Simulation summary

formula & space group & system & functional & remark & result \\
\hline
Ge3 Mo1 W4 & I4/mcm & - & vdW-DF-cx & - & density of states within about 0.4 eV of the Fermi level 0.600 states/eV per atom \\
S5 Te3 V2 W2 & P3m1 & constrained to the W2Mo2S5Te3 lattice & HSE06+D3(BJ) & - & density of states within about 0.4 eV of the Fermi level 0.090 states/eV per atom; spin polarisation near the Fermi level 22.02 %; largest spin moment on one atom 1.184 μB \\
In2 Mo1 Ni12 V1 & I4/mmm & - & PBEsol & - & density of states within about 0.4 eV of the Fermi level 0.764 states/eV per atom \\
C2 Si1 Ti3 V1 & Cmcm & - & HSE06 & - & density of states within about 0.4 eV of the Fermi level 0.264 states/eV per atom \\
Al4 Ca2 La1 Si4 Y1 & C2/m & - & r2SCAN+SOC & - & density of states within about 0.4 eV of the Fermi level 0.382 states/eV per atom \\
niobium dioxide & P63/mmc & - & optB88-vdW & - & density of states within about 0.4 eV of the Fermi level 0.675 states/eV per atom \\
Lu1 Se5 & Cmcm & 1.5 GPa & rev-vdW-DF2 & - & density of states within about 0.4 eV of the Fermi level 0.477 states/eV per atom \\
Cl1 I1 Sc1 & P-1 & - & LDA & doubtful: a label or description may not fit the structure that was computed & density of states within about 0.4 eV of the Fermi level 0.765 states/eV per atom \\